r²SCAN+rVV10 run on wurtz-stannite AgCd2GaSe4 finished: nearest-neighbour bond length d(Ga–Se) = 2.41 Å, nearest-neighbour bond length d(Cd–Se) = 2.63 Å, nearest-neighbour bond length d(Ag–Se) = 2.64 Å
r²SCAN+rVV10 run on rhombohedral Bi2Ge3Se6 [R3m, #160] finished: nearest-neighbour bond length d(Ge–Se) = 2.61 Å, nearest-neighbour bond length d(Bi–Se) = 2.84 Å
r²SCAN+rVV10 run on cubic cesium strontium chloride [Pm-3m, #221] finished: nearest-neighbour bond length d(Sr–Cl) = 2.81 Å, nearest-neighbour bond length d(Cs–Cl) = 3.98 Å
r²SCAN run on orthorhombic Ca3Zr2O7 [Cmcm, #63] finished: nearest-neighbour bond length d(Zr–O) = 2.07 Å, nearest-neighbour bond length d(Ca–O) = 2.21 Å